Calculated properties

SiH3SiH2SiH2* → SiH3SiH2* + SiH2* step on the ScSi(010) slab with Sc and Si in its terminating layer (bulk axis order c < a < b); harmonic transition-state theory on r2SCAN+rVV10//rev-vdW-DF2 (remark: the same calculation in rev-vdW-DF2 missed its lab check on barriers; the program warned about an electronic state); log10 of the forward rate constant in s⁻¹ (200 °C) 5.5; log10 of the forward rate constant in s⁻¹ (300 °C) 6.8; log10 of the forward rate constant in s⁻¹ (400 °C) 7.7; log10 of the backward rate constant in s⁻¹ (300 °C, per site at unit coverages) 2.5
reaction AlH(N(CH3)3)* → AlH* + N(CH3)3* on Al-terminated θ-CuAl2(001); harmonic transition-state theory on optB88-vdW//rev-vdW-DF2 (remark: the same calculation in rev-vdW-DF2 missed its lab check on barriers); log10 of the forward rate constant in s⁻¹ (200 °C) 8.3; log10 of the forward rate constant in s⁻¹ (300 °C) 9.2; log10 of the forward rate constant in s⁻¹ (400 °C) 9.8; log10 of the backward rate constant in s⁻¹ (300 °C, per site at unit coverages) 8.8
reaction SiOH* → OH* + Si* on Si-terminated hexagonal MoSi2(10-11); harmonic transition-state theory on RPBE//rev-vdW-DF2; log10 of the forward rate constant in s⁻¹ (200 °C) 2.0; log10 of the forward rate constant in s⁻¹ (300 °C) 3.8; log10 of the forward rate constant in s⁻¹ (400 °C) 5.0; log10 of the backward rate constant in s⁻¹ (300 °C, per site at unit coverages) 4.8
the reaction RuO(dmbd)* → Ru(dmbd)* + O* on Ru(0001), dmbd: 2,3-dimethylbutadiene; harmonic transition-state theory on rev-vdW-DF2 (remark: this method missed its lab check on barriers); log10 of the forward rate constant in s⁻¹ (200 °C) 11.1; log10 of the forward rate constant in s⁻¹ (300 °C) 11.3; log10 of the forward rate constant in s⁻¹ (400 °C) 11.5; log10 of the backward rate constant in s⁻¹ (300 °C, per site at unit coverages) 6.2